{"formula": "B impurity at the fcc Ir Σ9 (221)[1-10] symmetric tilt GB", "case": "1.13 solute atoms/nm²", "xc": "PBEsol", "remark": "the same calculation in r2SCAN missed its lab check", "most negative segregation energy among the sites, from the most stable site in bulk Ir (negative = attractive) [eV]": -1.90}